First-principles data

Within HSE06, Mg6SSe5 (space group C2/m) is found to have a lattice constant a of 6.629 Å, a lattice constant b of 11.48 Å, a lattice constant c of 6.626 Å, a density of 4.000 g/cm³, a mean distance to the nearest neighbour of 2.670 Å and a β of the conventional cell of 109.5 °.

ordered In0.25Ga0.625Al0.125P (space group P3m1) was studied in r²SCAN, where its lattice constant a equals 3.923 Å and its lattice constant c equals 25.97 Å.